Computed values

Within r2SCAN, triclinic Y₆Mg₃O₂N₂H₂Se₆ (P1̄) is found to have an energy of formation of -2.05 eV per atom.